DFT results

We ran PBEsol + Kubo-Greenwood on site-exchange disorder in AlRh [Pm-3m] (degree of long-range order η = 0.91, 1 for perfect order, 0 for a random alloy, no lattice vibrations, isotropic average) (remark: not checked against measurements) and found that its residual resistivity ρ0 is 159 uOhm cm.